DFT results

single adatom of Ru on Co(0001) with one quarter of its top-layer sites taken by Zr
functional: RPBE
remark: the added element's arrangement is assumed
energy change on exchange with a surface atom: -0.248 eV